First-principles data

r²SCAN+U+rVV10 predicts that TcMnO3 (Pnma) has a density of 6.26 g/cm³ and an energy above competing phases of -9 meV/atom.
PBEsol predicts that Be3Ni5 (P4/mmm) has a net magnetic moment of 0.00 μB/atom.
r²SCAN gives Na3Cr4O8 (R3m) a density of 4.15 g/cm³, an energy above competing phases of 40 meV/atom and a cohesive energy of 4.91 eV/atom.
r²SCAN predicts that BeBaSiO4 (Cm) has a formation energy of -3.18 eV/atom.
r²SCAN+rVV10 predicts that Th2CCl2 (P-3m1) has a net magnetic moment of 0.00 μB/atom.
r²SCAN gives ZrMo2Be2 (P4/mbm) a density of 7.29 g/cm³, an energy above competing phases of 138 meV/atom, a cohesive energy of 5.01 eV/atom and a states at Fermi level of 0.55 per eV per atom.
r²SCAN gives ThCd4Cu3O12 (Im-3) a net magnetic moment of 0.00 μB/atom.
r²SCAN gives PdBrCl (P-1) a volume of 27.3 Å³/atom.
evGW0 gives Nb2Zn3Cs2S9 (P1) a theoretical band gap of 3.77 eV.
r²SCAN predicts that SnPt2Y2 (P4/mbm) has a density of 10.39 g/cm³, a cohesive energy of 5.78 eV/atom and a states at Fermi level of 0.44 per eV per atom.
r²SCAN gives SrRh3Cu2 (P6/mmm) a net magnetic moment of 0.00 μB/atom.
r²SCAN gives Ir3Ca5Sr2N8 (P4mm) a net magnetic moment of 0.06 μB/atom.
PBE predicts that InF (Fm-3m) has a formation energy of -1.52 eV/atom.
PBE gives BaFe2O4 (I-4) a density of 4.25 g/cm³, an energy above competing phases of 36 meV/atom and a cohesive energy of 5.28 eV/atom. In experiments on BaFe2O4 (hexagonal, P63/mmc), the density is 4.78 g/cm³ (298 K, X-ray).
HSE06 gives Ba2NBr (R-3m) a theoretical least direct gap of 1.96 eV and a density of 5.23 g/cm³.
r²SCAN gives NiTa4P2 (Cmcm) a density of 13.39 g/cm³, an energy above competing phases of 135 meV/atom, a cohesive energy of 6.83 eV/atom and a states at Fermi level of 0.23 per eV per atom.